Computed values

Within r2SCAN+rVV10, an F atom (in CF; bonded to C) of reacted CF2 (split into CF (on Al and O) and F (on Al)) on Al$_{2}$O$_{3}$(0001) (α phase, clean surface) (at a coverage of 0.73/nm²) (remark: other products may be lower) is found to have a d(F–C) of 1.31 Å and a height z (z = 0 at the top heavy atom of the adsorbate-free surface) of 2.4 Å.

the reaction CH3C(C)CH* + O* → CH3C(C)C* + OH* on Ru(0001) was studied in optB88-vdW//rev-vdW-DF2 (remark: the same calculation in rev-vdW-DF2 missed its lab check), where its barrier height from the separately adsorbed reactants equals 1.82 eV.

Within rev-vdW-DF2, the band of the bend of OH bonded to Si (the 2nd highest in wavenumber of 3 such; one mode per cell) at the reacting site after the step O-H* + Si(nPr)(OMe)3 → O-Si(nPr)(OMe)2* + MeOH on (101) surface of α-cristobalite SiO$_{2}$ with 4.9 Q³ silanols/nm² (1.6 nm² surface cell) (remark: such values missed their lab check in r2SCAN+rVV10; the product may have lower forms) is found to have a harm. freq. of 1002 1/cm.

SiI$_{3}$OC(CH$_{3}$)(CHC(CH$_{3}$)(O)) adsorbed on Si-terminated CoSi$_{2}$(111) was studied in optB88-vdW//rev-vdW-DF2 (remark: the same calculation in rev-vdW-DF2 missed its lab check on binding energies; a lower, chelated state may have been missed), where its Gibbs free energy change on adsorption (harmonic) at 200 °C and 10 Pa equals 0.14 eV, its Gibbs free energy change on adsorption (harmonic) at 300 °C and 10 Pa equals 0.47 eV and its Gibbs free energy change on adsorption (harmonic) at 400 °C and 10 Pa equals 0.80 eV.

An O atom (bonded to 3 In and 1 Zn at 1.98 to 2.47 Å) in amorphous In-Zn mixed oxide with a molar In-to-Zn ratio of 2:1 (pristine, quenched model 2) was studied in r²SCAN (remark: such values missed their lab check; a learned potential made the glass), where its ¹⁷O NMR quadrupolar coupling parameter C_Q equals 1.09 MHz and its η$_{Q}$ equals 0.35.

one added water molecule (whole or as two hydroxyls) in amorphous InGaZnO4 (at a site beside a void where it rests at charge 0 as two hydroxyls, with O bonded to Ga at 1.83 Å, Zn at 1.92 Å, and O bonded to Ga at 1.91 Å, In at 2.11 Å, Fermi level at the conduction band minimum, against water vapour) was studied in HSE06 (remark: a learned potential made the glass; not checked against measurements, and a related check on crystals missed; without dispersion; one site in one model; includes a lasting rearrangement of the glass), where its energy required to form the defect in charge state 0 equals -1.31 eV.

Within r2SCAN on r2SCAN+rVV10 geometries, a C atom (in C2H5Ga; bonded to 3 H and C) of reacted GaEt3 (split into C2H5Ga (on Ni) and 2 × C2H5 (on Si)) on bare NiSi(010), in the setting Pnma, whose b is the shortest axis (coverage 0.89 per nm²) (remark: the thin slab distorts; the surface is metastable, as it has a lower form; other products may be lower) is found to have a ground-state q$_{Bader}$(C) of 0.00 e, a Q$_{Bader}$ of C (final state, incl. core-hole charge) of -1.11 e and a Bader electrons gained by the adsorbate upon core-hole creation (overestimates the charge transfer) of 0.65.

Within r2SCAN+rVV10, a 3-atom Ag cluster on bare TiC(100) (lowest flat-lying form) is found to have a minimum intra-cluster Ag-Ag bond length of 2.70 Å, a shortest distance to a surface C atom of 2.19 Å, a cluster charge by Bader (QTAIM) partitioning of 0.13 e, a total Hirshfeld spin moment of the cluster of 0.0 μ_B and an adhesion energy from a single-point free-cluster reference at the supported geometry (positive if bound) of 4.09 eV.

Within r²SCAN, an O atom (bonded to 1 Ga and 3 Zn; 2.89 Å from the defect) at an O vacancy holding one H (charge -1; as H on metal; the missing O was bonded to 4 Zn; nearest metals Zn at 1.7 Å, Zn at 2.1 Å, Zn at 2.2 Å, Zn at 2.7 Å and Ga at 3.1 Å) in amorphous Ga-Zn mixed oxide with a molar Ga-to-Zn ratio of 1:5 (remark: not checked against measurements; a learned potential made the glass; it may ionize in a larger cell; metals trap two of the electrons, and in HSE06 such forms are almost never as stable as charge +1; without the cell's charged background, about 0.2 eV higher per unit of positive charge; with the core hole its sign may differ) is found to have an initial-state chemical shift of the O 1s binding energy from its mean in the defect-free film of 0.37 eV and an initial-state O 1s core-level binding energy shift relative to the same atom in the defect-free structure of -0.08 eV.

Within transition-state theory with Eckart tunneling on PW6B95-D3(BJ)//ωB97X-D3(BJ), the gas-phase reaction Ga(C$_{2}$H$_{5}$)$_{3}$ + HCOOH → Ga(C$_{2}$H$_{5}$)$_{2}$(HCOO) + C$_{2}$H$_{6}$ (remark: the same calculation in ωB97M-V missed its lab check on rates; overstated, as the saddle lies below the reactants) is found to have a log10 of the high-pressure-limit rate constant (cm³ molecule⁻¹ s⁻¹) at 100 °C of -11.8, a log10 of the high-pressure-limit rate constant (cm³ molecule⁻¹ s⁻¹) at 200 °C of -12.5, a log10 of the high-pressure-limit rate constant (cm³ molecule⁻¹ s⁻¹) at 300 °C of -12.9 and a log10 of the high-pressure-limit rate constant (cm³ molecule⁻¹ s⁻¹) at 400 °C of -13.2.

Within PBEsol, site-exchange disorder in Al$_{3}$Pt$_{2}$ [No. 164] (degree of long-range order η = 0.75, 1 for perfect order, 0 for a random alloy) is found to have an atomic RMSD from ideal lattice sites of 0.32 Å and a largest principal strain against the perfect crystal at equal volume (in any cell, uncertain by up to 2 points) of 0.9 %.

Within rev-vdW-DF2, a parallel bilayer of WSi2N4 on MoSi2N4 sliding from AbBcBbA BcCaCcB to AbBcBbA CaAbAaC stacking (sites lettered from the bottom, anions in capitals, strained to a common lattice) (remark: not checked against measurements; sensitive to the choice of valence shells) is found to have an interlayer binding energy (in AbBcBbA CaAbAaC stacking) of 23.07 meV/Å², a sliding barrier (out of AbBcBbA CaAbAaC stacking) of 11.51 meV per unit cell, a sliding barrier per area (out of AbBcBbA CaAbAaC stacking) of 1.573 meV/Å², a sliding barrier (out of AbBcBbA BcCaCcB stacking) of 11.45 meV per unit cell and a peak interlayer shear stress (out of AbBcBbA CaAbAaC stacking) of 470 MPa.

Within HSE06 on r2SCAN+rVV10 geometries, wurtzite-type GaN with calcium substituted on 4.17% and silicon on 4.17% of the cation sites (stress-free, single Ga$_{44}$Ca$_{2}$Si$_{2}$N$_{48}$ special quasirandom structure, lowest-barrier path found without constraints for polarization reversal in 48 formula units) (remark: not checked against measurements) is found to have a transition-state energy for polarization switching, relative to the initial polar state of 103.0 meV per formula unit.

Within rev-vdW-DF2//r2SCAN+rVV10, atomic F adsorbed on bare hexagonal La2O3(0001) (coverage 0.83 per nm²) (remark: not checked against measurements) is found to have an adsorption energy E$_{ads}$ (negative = exothermic) of -3.12 eV and an E$_{ad}$ referenced to 0.5 F$_{2}$ of -1.95 eV.

a single N_Rh defect on a site 2.2 Å under the stepped (211) surface of Rh (relaxed N position: off-site) was studied in RPBE on rescaled rev-vdW-DF2 geometries (remark: the same calculation in rev-vdW-DF2 missed its lab check on pure metals; metastable, as a structure with a displaced host atom lies lower), where its formation energy of substitutional N at the Rh site relative to NH$_{3}$(g) − 3/2 H$_{2}$(g) and Rh(s) equals 2.00 eV and its impurity segregation energy, E(this site) − E(same site type 4.5 Å deep) equals -1.70 eV.

Within r2SCAN+rVV10, a free-standing (100) film of 2 cation layers cut from β (C2/m) Ga2O3 (indexed on a 12.2 × 3.0 × 5.8 Å cell, bare) (remark: not checked against measurements) is found to have a tensile (+) or compressive (−) surface stress along the cell's 3.04 Å axis of 3.43 N/m, an in-plane surface stress normal to the 3.04 Å lattice vector (positive = tensile) of 1.95 N/m and an unsigned shear surface stress along the cell's 3.04 Å side of 0.00 N/m.